Calculated properties

- CoFe, (010)-oriented film, approximately 10 Å thick, {110} in cubic notation, with manganese replacing the outermost iron: DFT-LDA magnetization M 2.21 μB per atom
- V2Te3 (R-3): revPBE magnetization M 0.81 μB per atom
- MnP<sub>2</sub>SnS<sub>6</sub> (C2): DFT-LDA magnetization M 0.50 μB per atom
- Sr<sub>2</sub>TiMnO<sub>6</sub> (P4/mmm): GGA-PBEsol (remark: not the ground state) magnetization M 0.30 μB per atom
- VO2, (100) film, about 11 Å thick: GGA-PBEsol magnetization M 0.33 μB per atom
- FeCoNi (P3m1), (11-20)-oriented surface, 6.1 Å thick film: GGA-PBEsol magnetization M 1.69 μB per atom
- NiCu (C2/m), (100)-oriented surface, 12.1 Å thick film: revPBE magnetization M 0.12 μB per atom
- W2MoCrN4 (Cm), (010) surface, 5.7 Å film: r²SCAN magnetization M 0.17 μB per atom
- ThCo<sub>2</sub>Si<sub>2</sub> (I4/mmm), (100)-oriented surface, 4.0 Å thick film: rVV10 magnetization M 0.00 μB per atom
- TiVW2O10 (Pmm2): GGA-PBEsol magnetization M 0.04 μB per atom
- BaMn<sub>2</sub>P<sub>2</sub>, (101)-oriented film, with a thickness of about 7 Å: GGA-PBEsol magnetization M 0.85 μB per atom
- PdNi<sub>5</sub> (P2/m), (001)-oriented surface, 12.2 Å thick film: r²SCAN magnetization M 0.70 μB per atom